Calculated properties

ωB97X-D3(BJ) predicts that gaseous WO2(OMe) (name: methoxodioxotungsten) has a Hirshfeld atomic charge of W of 0.81 e, a Hirshfeld charge q per single-atom O ligand on the central W of -0.36 e, a Hirshfeld charge of the OMe group of -0.08 e, an unpaired spin population on tungsten from Hirshfeld analysis of 0.98, an integrated spin density per monoatomic O ligand of the central W (Hirshfeld partitioning) of 0 and a Hirshfeld spin density on the methoxy group of 0.01.
ωB97X-D3(BJ) gives gaseous WF3Cl⁺ (doublet, cation of: chlorotrifluorotungsten) a Hirshfeld atomic charge of W of 1.10 e, a Hirshfeld atomic charge of each F of -0.08 e, a Hirshfeld atomic charge of Cl of 0.13 e, an unpaired spin population on tungsten from Hirshfeld analysis of 0.77, an unpaired spin population on each fluorine from Hirshfeld analysis of 0.04 and an unpaired spin population on chlorine from Hirshfeld analysis of 0.09.
ωB97X-D3(BJ) predicts that gaseous WCl2Br⁻ (quintet, anion of: bromodichlorotungsten) has a Hirshfeld atomic charge of W of 0.10 e, a least positive Hirshfeld charge at a single Cl center of -0.37 e, a highest q<sub>Hirshfeld</sub> among the Cl atoms of -0.34 e, a Hirshfeld atomic charge of Br of -0.39 e, an unpaired spin population on tungsten from Hirshfeld analysis of 3.52 and a minimum Hirshfeld spin population on any Cl atom of 0.14.
ωB97X-D3(BJ) gives gaseous WOCl4(NHMe2)⁻ (doublet, anion of: tetrachloro(dimethylamine)oxotungsten) a Hirshfeld atomic charge of W of 0.47 e, a Hirshfeld atomic charge of O of -0.32 e, a least positive Hirshfeld charge at a single Cl center of -0.30 e, a highest q<sub>Hirshfeld</sub> among the Cl atoms of -0.28 e, a Hirshfeld charge on the dimethylamine ligand of 0.00 e and an unpaired spin population on tungsten from Hirshfeld analysis of 0.82.
ωB97X-D3(BJ) predicts that gaseous WO2(OMe)⁺ (singlet, cation of: methoxodioxotungsten) has a Hirshfeld atomic charge of W of 1.30 e, a Hirshfeld charge q per single-atom O ligand on the central W of -0.22 e and a Hirshfeld charge of the OMe group of 0.14 e.
ωB97X-D3(BJ) gives gaseous WBr2⁺ (quartet, cation of: tungsten dibromide) a Hirshfeld atomic charge of W of 0.71 e, a Hirshfeld atomic charge of each Br of 0.15 e, an unpaired spin population on tungsten from Hirshfeld analysis of 2.97 and an unpaired spin population on each bromine from Hirshfeld analysis of 0.01.
ωB97X-D3(BJ) gives gaseous WHCl⁻ (sextet, anion of: chlorohydridotungsten) a Hirshfeld atomic charge of W of -0.27 e, a Hirshfeld atomic charge of H of -0.25 e, a Hirshfeld atomic charge of Cl of -0.47 e, an unpaired spin population on tungsten from Hirshfeld analysis of 4.77, an unpaired spin population on hydrogen from Hirshfeld analysis of 0.08 and an unpaired spin population on chlorine from Hirshfeld analysis of 0.14.
ωB97X-D3(BJ) predicts that gaseous W(CO)2(N2)⁺ (quartet, cation of: dicarbonyl(dinitrogen)tungsten) has a Hirshfeld atomic charge of W of 0.57 e, a min. signed Hirshfeld charge on one CO ligand of 0.09 e, a Hirshfeld charge of the most positive CO ligand of 0.12 e, a Hirshfeld charge on the dinitrogen ligand of 0.21 e, an unpaired spin population on tungsten from Hirshfeld analysis of 2.58 and a lowest CO ligand spin population (Hirshfeld) of 0.16.
ωB97X-D3(BJ) gives gaseous WO2(NMe2)⁺ (singlet, cation of: (dimethylamido)dioxotungsten) a Hirshfeld atomic charge of W of 1.17 e, a Hirshfeld atomic charge of each O of -0.24 e and a sum of Hirshfeld atomic charges in the dimethylamido ligand of 0.31 e.
ωB97X-D3(BJ) predicts that gaseous WClBr4⁻ (triplet, anion of: tetrabromochlorotungsten) has a Hirshfeld atomic charge of W of 0.28 e, a Hirshfeld atomic charge of Cl of -0.20 e, a least positive Hirshfeld charge at a single Br center of -0.35 e, a highest q<sub>Hirshfeld</sub> among the Br atoms of -0.19 e, an unpaired spin population on tungsten from Hirshfeld analysis of 1.58 and an unpaired spin population on chlorine from Hirshfeld analysis of 0.06.
ωB97X-D3(BJ) gives gaseous W(C2H4)(CO)4⁺ (doublet, cation of: tetracarbonyl(ethylene)tungsten) a Hirshfeld atomic charge of W of 0.34 e, a total Hirshfeld charge of the C2H4 fragment of 0.19 e, a min. signed Hirshfeld charge on one CO ligand of 0.10 e, a Hirshfeld charge of the most positive CO ligand of 0.15 e, an unpaired spin population on tungsten from Hirshfeld analysis of 0.60 and a Hirshfeld spin population on the ethylene ligand of 0.02.
ωB97X-D3(BJ) gives gaseous WClBr⁻ (sextet, anion of: bromochlorotungsten) (remark: a ground state's spin is unsure; the ion may have a lower form) a Hirshfeld atomic charge of W of -0.10 e, a Hirshfeld atomic charge of Cl of -0.44 e, a Hirshfeld atomic charge of Br of -0.46 e, an unpaired spin population on tungsten from Hirshfeld analysis of 4.64, an unpaired spin population on chlorine from Hirshfeld analysis of 0.17 and an unpaired spin population on bromine from Hirshfeld analysis of 0.18.
ωB97X-D3(BJ) predicts that gaseous W(NH2)3 (name: triamidotungsten) has a Hirshfeld atomic charge of W of 0.47 e, a net Hirshfeld charge per NH₂ group of -0.16 e, an unpaired spin population on tungsten from Hirshfeld analysis of 2.72 and an integrated Hirshfeld spin density on each amido ligand of 0.09.